Crystal; Space group; Method; Remark; Energy of mixing from Nb2O5 and V2O5 in the C2/c structure [meV/atom]
VNb₃O₁₀; P1; AM05; doubtful: it includes the strain energy of another functional's geometry; 10.99